W2BeB in Amm2
functional: the bands' velocities (r²SCAN, with PBEsol's spin-orbit correction)
ω_p (r2SCAN + SOC correction, if any): 5.75 eV

Ti5NbMn4 in P4/mmm, tetragonal
functional: r²SCAN
remark: the magnetic order is undecided
max. atomic moment: 2.20 μ_B
saturation magnetization: 0.00 T
absolute DOS spin polarization at E_F: 0.00 %

Y2In in P63/mmc, hexagonal
functional: r²SCAN+rVV10
max. atomic moment: 0.34 μ_B
saturation magnetization: 0.12 T
absolute DOS spin polarization at E_F: 76 %
energy by which FM order is favored over the best competing order: 10 meV per magnetic atom

LiGdTe2 in R-3m
functional: r²SCAN
remark: the magnetic order is undecided
magnetic moment per atom: 1.8 Bohr magnetons per atom

LiInSnO4 in Imma, orthorhombic
functional: HSE06
calculated minimum direct band gap: 3.95 eV
calculated band gap including spin-orbit coupling: 3.93 eV
calculated density: 5.69 g cm⁻³
decomposition energy ΔE_d (compound minus competing phases): 18 meV/atom

Cu3AsSe2S2 in Pmn21, orthorhombic
functional: HSE06
calculated minimum direct band gap: 0.42 eV

AlGeTe in R-3m
functional: r²SCAN
calculated density: 4.32 g cm⁻³
decomposition energy ΔE_d (compound minus competing phases): -37 meV/atom
cohesive energy E_c: 3.60 eV per atom

AuPb2Sn in I-42m, tetragonal, (100) facet
functional: r²SCAN+rVV10
workfunction: 3.9 eV

Fe2Ni9Sb in P-3m1, trigonal
functional: r²SCAN
atomic volume: 11 Å³/atom

Ta6Co16Si7 in Fm-3m
functional: r²SCAN
G: 141 GPa
Young's modulus: 356 GPa

ordered Sc0.25Al0.75N in Pmn21, orthorhombic
functional: DD-RSH-CAM
calculated bandgap energy: 5.7 eV

Zn2SnGeP4 in I-4, tetragonal
functional: Boltzmann equation in the hybrid HSE06
off-diagonal share of the lattice thermal conductivity at 300 K in an HSE06 BTE calculation: 0.24 %
ratio of κ_L along the most conductive direction to that along the least conductive at 300 K (Boltzmann transport, HSE06): 1.01
lattice thermal conductivity along the least conductive direction at 300 K (BTE, HSE06): 32.85 W m⁻¹ K⁻¹
avg. phonon linewidth/frequency (300 K, BTE, HSE06): 0.64 %
Tr(κ_ph)/3 at 300 K at the HSE06 level: 33.0 W m⁻¹ K⁻¹